Calculated properties

MgZr3 (I4/mmm), -1.5% biaxial strain in the (001) plane
functional: DFT (PBEsol)
remark: without LO-TO splitting
highest zone-center phonon frequency: 281 cm-1

orthorhombic Ga₃Ti₂B (Imm2)
functional: r2SCAN meta-GGA
density: 6.195 g/cm³
mean distance to the nearest neighbour: 2.308 Å
lattice constant a: 3.780 Å
lattice constant b: 6.815 Å
lattice constant c: 6.570 Å
mean distance from B to its 3 nearest neighbours: 2.068 Å